Simulation summary

| crystal | symmetry | system | theory | remark | result |
|---|---|---|---|---|---|
| L12 TiPt3 | - | - | HSE12s | - | average DOS within approximately ±0.4 eV of the Fermi level 0.338 states/eV per atom |
| trigonal YAlSi2 | P-3m1, no. 164 | neutral Si vacancy (3-fold site), 32-atom host supercell | DFT-PBEsol | doubtful | average DOS within approximately ±0.4 eV of the Fermi level 0.263 states/eV per atom |
| tetragonal BaRh4Sn6 | I-42m, no. 121 | (001) surface plane, film thickness 9.6 Å | DFT (r2SCAN) | - | surface energy σ 0.9 J/m² |
| monoclinic YNbO4 | - | substitutional Sc on the Nb site, sublattice concentration 1/4 | DFT-PBEsol | - | cell spin magnetic moment 1.994 μB; largest on-site spin moment 0.487 μB |
| hexagonal Au2Ga2Sn | P6_3/mmc, no. 194 | (0001) surface plane, film thickness 12.8 Å | DFT (r2SCAN) | - | workfunction 4.2 eV |
| hexagonal HfRhAs | P-62m, no. 189 | (10-10) surface plane, film thickness 22.9 Å | DFT (r2SCAN) | - | average nearest-neighbour interatomic distance 2.574 angstrom; film thickness (nucleus to nucleus) 21.69 angstrom; separation of the closest pair of atoms 2.455 angstrom |
| hexagonal SrAuSi | P-6m2, no. 187 | substitutional Ga on the Si site, sublattice concentration 1/8 | DFT (r2SCAN) | - | unit cell dimension a 4.317 angstrom; c-axis lattice parameter 4.580 angstrom; average distance from the impurity site to the 3 nearest atoms 2.574 angstrom; relative change in volume per atom 0.254 % |
| Sc2C | P-3m1 | Sb substituting for Sc, 1 in 18 | TM | - | ΔE_sub 1.3 eV |
| hexagonal SrPd2Ga3 | P6/mmm, no. 191 | substitutional Zr on the Sr site, 25% Zr substitution | hybrid DFT (HSE06) | - | average DOS within approximately ±0.4 eV of the Fermi level 0.384 states/eV per atom |
| trigonal Rb6K6Pd6SiC11 | P31m, no. 157 | - | hybrid DFT (HSE06) | - | unit cell dimension a 9.257 angstrom; c-axis lattice parameter 10.84 angstrom |
| trigonal BaTiAs2O8 | P-3, no. 147 | - | r2SCAN+D3(BJ) | - | calculated largest energy gap near the Fermi level 3.304 eV; calculated E_LUMO − E_HOMO 3.304 eV |
| rhombohedral Ag2TeI6 | R-3, no. 148 | - | rVV10 | - | ΔHf -0.5 eV atom⁻¹ |
| monoclinic In3Ga2AlAs6 | Pm, no. 6 | neutral As-on-Ga antisite defect (site 1 of 2), 24-atom supercell, elemental reference states | r2SCAN+D4 | - | E_f 2.1 eV |
| orthorhombic ZrInSb2 | Amm2, no. 38 | (010) surface plane, film thickness 5.9 Å | SCAN+rVV10 | - | workfunction 4.3 eV |
| hexagonal PdAuO2 | P6_3/mmc, no. 194 | - | PBEsol+DMFT | - | largest paramagnetic-state d-shell local moment at long times 0.666 μB; largest instantaneous d-shell magnetic moment 1.299 μB |
| trigonal LaPdIn | P31m, no. 157 | neutral La vacancy, 27-atom host supercell | DFT-PBEsol | - | average DOS within approximately ±0.4 eV of the Fermi level 0.698 states/eV per atom |
| orthorhombic Al8P7As | Amm2, no. 38 | neutral P vacancy (site 2 of 5), 32-atom host supercell | DSH | - | calculated E_LUMO − E_HOMO 0.000 eV; largest on-site spin moment 0.060 μB |
| rhombohedral Ni2CuAl2 | R3m, no. 160 | - | HSE03 | - | average DOS within approximately ±0.2 eV of the Fermi level 0.322 states/eV per atom |
| CaAu2Al | R-3m | - | r2SCAN+D3(BJ)-ATM | - | average DOS within approximately ±0.2 eV of the Fermi level 0.420 states/eV per atom; Fermi-surface average of vF 8.435 10⁵ m/s |
| Zr3Ga3Al | - | (100) film, slab thickness of about 10 Å, indexed in the ordered cell, Al atoms nearest the surface replaced with Ge | hybrid DFT (HSE06) | - | average DOS within approximately ±0.2 eV of the Fermi level 0.296 states/eV per atom |
| rhombohedral Ge3Si | R3m, no. 160 | neutral Si-on-Ge antisite defect (site 3 of 6), Ge-rich environment, 72 atoms per supercell | DFT (r2SCAN) | - | E_f -0.1 eV |
| tetragonal CaMg4Au2 | P4_2/mnm, no. 136 | - | DFT (r2SCAN) | - | volume per atom 22 Å³ per atom |
| 1T-PtS2 | - | substitutional Zr on the Pt site, sublattice concentration 1/9 | rev-vdW-DF2 | - | unit cell dimension a 3.546 angstrom; c-axis lattice parameter 5.461 angstrom; average distance from the impurity site to the 6 nearest atoms 2.569 angstrom; relative change in volume per atom 7.065 % |
| monoclinic Mg2ZnCdSSe3 | Cm, no. 8 | - | DFT (r2SCAN) | - | hole effective mass (harmonic mean over directions) 0.482 mₑ |
| Hf6PtSe2 | P-62m | (10-10) surface, 6.4 Å film | hybrid DFT (HSE06) | - | calculated electronic band gap 0.0 eV |
| InRhF6 | R-3 | Ni substituting for Rh, 1 in 4 | DFT-PBEsol | doubtful: the moment doesn't fit the electron count, so bands are partly filled on this k-mesh | cell spin magnetic moment 1.965 μB; largest on-site spin moment 1.843 μB |
| hexagonal WNi3 | P6_3/mmc, no. 194 | (0001) surface plane, film thickness 4.2 Å | DFT (r2SCAN) | - | surface energy σ 2.3 J/m² |
| hexagonal GeI2 | P6_3mc, no. 186 | substitutional Ga on the Ge site, sublattice concentration 1/8 | DFT (LDA) | doubtful | cell spin magnetic moment 0.406 μB; largest on-site spin moment 0.091 μB |
| monoclinic Sr2YScAu4Zn4 | C2/m, no. 12 | - | DFT (r2SCAN) | - | compression modulus 67 GPa |
| Ga3AlP3Sb | R3m | neutral P vacancy (next to 4 Ga), 32-atom cell | BLYP | doubtful: the moment doesn't fit the electron count, so bands are partly filled on this k-mesh | cell spin magnetic moment 0.556 μB; largest on-site spin moment 0.080 μB |
| tetragonal Pt4AuCu | P4/mmm, no. 123 | (110) surface plane, film thickness 3.9 Å | DFT (r2SCAN) | - | average DOS within approximately ±0.2 eV of the Fermi level 1.525 states/eV per atom |
| Zr2ZnN | R-3m | Ti substituting for Zr, 1 in 14 | DFT (r2SCAN) | - | ΔE_sub -0.1 eV |